Q: What does r²SCAN on HSE06 geometries give for technetium substituting for silicon in β-Si3N4 (charge -2, spin 1/2, about C1 symmetry, nucleus: Tc with 5 N at 1.96 to 2.45 Å, part of the defect and with the most spin) (remark: not checked against measurements)?
A: The quadrupole coupling eQVzz/h of ⁹⁹Tc is 47.9 MHz.